- gas-phase reaction Ir(MeCp)(cod) + NH3 → Ir(NH2)(cod) + MeCpH, cod: 1,5-cyclooctadiene: ωB97M(2)//PBE0-D3(BJ) (remark: not checked against measurements; a species has a lower, rearranged form) ΔH_rxn at 298 K 253.6 kJ mol⁻¹
- the gas-phase reaction PH2(NiPr2) → PH + HNiPr2: PBE0-D3(BJ) (remark: not checked against measurements) ΔH_rxn at 298 K 197.1 kJ mol⁻¹, entropy of reaction at 298 K and 1 bar 159 J/(mol K)
- the gas-phase reaction SiBr3Cl → SiBr3 + Cl: r²SCAN+rVV10//PBE0-D3(BJ) (remark: not checked against measurements) Δ_rH(298 K) 426.1 kJ mol⁻¹
- the gas-phase reaction Te(NiPr2)2 → Te(NHiPr)(NiPr2) + propene: PBE0-D3(BJ) (remark: not checked against measurements) ΔH_rxn at 298 K 70.6 kJ mol⁻¹, entropy of reaction at 298 K and 1 bar 196 J/(mol K)